Calculated properties

| formula | expt. | theory | remark | result |
|---|---|---|---|---|
| Fm-3m PbS(110) on Cmcm CaPtO3(110) | - | r²SCAN+rVV10 with HSE06 band edges | - | VBO (film relative to the substrate) 0.61 eV |
| F-43m ZnTe(110) on I-42d CuAlSe2(101) | - | r²SCAN+rVV10 with HSE06 band edges | - | VBO (film relative to the substrate) 0.33 eV; CBO (film relative to the substrate) 0.05 eV |
| cubic LaAlO₃(110) on top of perovskite CaSnO₃(010) | - | r²SCAN+rVV10 with HSE06 band edges | - | VBO (film relative to the substrate) 0.28 eV; CBO (film relative to the substrate) 0.94 eV |
| R-3m MgAl2Se4(0001) on I-42d AgGaS2(101) | - | r²SCAN+rVV10 with HSE06 band edges | - | VBO (film relative to the substrate) 0.31 eV; CBO (film relative to the substrate) -0.01 eV |
| SiO₂(100) [P4₁2₁2] on top of orthorhombic In₄Se₃(010) | - | r²SCAN+rVV10 with HSE06 band edges | - | VBO (film relative to the substrate) -3.53 eV; CBO (film relative to the substrate) 3.40 eV |
| zircon-type ZrSiO₄(100) on top of zinc-blende ZnTe(110) | - | r²SCAN+rVV10 with HSE06 band edges | - | VBO (film relative to the substrate) -3.84 eV; CBO (film relative to the substrate) 0.62 eV |
| orthorhombic ZnSiN₂(010) on top of α-CdP₂(100) | - | r²SCAN+rVV10 with HSE06 band edges | - | VBO (film relative to the substrate) -1.16 eV; CBO (film relative to the substrate) 1.60 eV |
| cubic GaAs(100) on top of tetragonal ZnSnP₂(100), lattice match 2 | the interface of GaAs with ZnSnP2: valence band offset = 0.13 eV (GaAs's edge is the higher), conduction band offset = 0.03 eV (in size, staggered gaps) | r²SCAN+rVV10 with HSE06 band edges | not checked against measurements | VBO (film relative to the substrate) 0.32 eV; CBO (film relative to the substrate) -0.09 eV |
| cubic SiGe(110) on top of tetragonal CuInSe₂(110) | - | r²SCAN+rVV10 | not checked against measurements | VBO (film relative to the substrate) 0.15 eV; CBO (film relative to the substrate) 0.82 eV |
| Cmc21 Si2N2O(110) on R-3c IrF3(01-12) | - | r²SCAN+rVV10 with HSE06 band edges | - | VBO (film relative to the substrate) -0.84 eV; CBO (film relative to the substrate) 2.58 eV |
| P2/c ScNbO4(010) on P21/c LaVO4(001) | - | r²SCAN+rVV10 with HSE06 band edges | - | VBO (film relative to the substrate) 0.21 eV; CBO (film relative to the substrate) 0.23 eV |
| Pbcn CaNb2O6(010) on F-43m BeSe(110) | - | r²SCAN+rVV10 with HSE06 band edges | - | VBO (film relative to the substrate) -3.49 eV; CBO (film relative to the substrate) -1.54 eV |